DFT results

Within rVV10, C$_5$FeSe$_5$ in C2/c (+1% isotropic strain within the (100) plane) is found to have a hole eff. mass (directional harmonic avg.) of 1.124 m_e, an E$_{strain}$ of 0.225 meV per atom and a mean in-plane stress σ$_∥$ (positive = tensile) of 0.155 GPa.

Within r²SCAN+SOC, YScTi2V2Ir4 in C222 (-1.5% biaxial strain in the (001) plane) is found to have a density of states within about 0.2 eV of the Fermi energy of 0.660 states/eV per atom.